fluorinated (0001)-oriented alpha-phase Al$_2$O$_3$, fluorine areal density 10.2×10¹⁴ cm⁻², top Al atom (originally bonded to 3 F and 3 O) carrying 3 NMe2 (the surface has 3 F fewer), in a rebuilt form of the surface, 1.37 nm² cell by r2SCAN+rVV10 (remark: a state may be metastable; the surface has many rebuilt forms, and lower ones may exist) → outward displacement of the Al atom 0.26 Å